| formula | symmetry | case | method | energy of formation [eV] |
|---|---|---|---|---|
| GaPd$_{2}$Sr | #166 | neutral Ga vacancy defect (site 1 of 2), 48-atom host supercell, chemical potentials taken from the elemental phases | r2SCAN+D3(BJ)-ATM | 2.2 |
| CaBa$_{7}$ | #225 | neutral Ba-on-Ca antisite defect, in the barium-rich limit, using a cell of 32 atoms | SevenNet-0 (machine-learned potential) | -0.4 |